PBEsol gives the band of the Zr-Cl stretch of Cl bonded to Zr (one mode per cell) at the reacting site after the step Hf-O-H* + ZrCl4 → Hf-O-ZrCl3* + HCl (earlier: HfCl4 binds at O-H and loses Cl as HCl, then H2O replaces the grafted group's Cl with OH, releasing HCl (three times)) on Q³ α-cristobalite SiO$_2$(101) surface (4.9 SiOH nm⁻²) (1.6 nm² surface cell) (remark: such values missed their lab check in r2SCAN+rVV10; the product may have lower forms; less sure, as it couples to atoms that were held) a vibrational frequency in the harmonic approximation of 300 1/cm.